DFT results

crystal & space group & system & method & remark & result \\
\hline
Mg$_{2}$LaZn$_{4}$(100) surface & I4/mmm & 10.4 Å thin film & PBEsol & doubtful & DOS within ~0.2 eV of E$_{F}$ 0.507 states/eV per atom \\
TeSe$_{2}$ & C2 & ultrathin sheet, number of layers: 3 & HSE06+D3 & - & energy of cleavage 0.25 J/m^2 \\
TeAsCl & - & oxygen on the chlorine site (O$_{\mathrm{Cl}}$) in a sheet, substitution level 1/12 & HSE06 & doubtful & net μ$_{spin}$ per cell 1 μB \\
Mg$_{3}$Sc$_{4}$Cu(110) surface & P4/mmm & 9.2 Å thin film & PBEsol & doubtful & DOS within ~0.2 eV of E$_{F}$ 1.339 states/eV per atom \\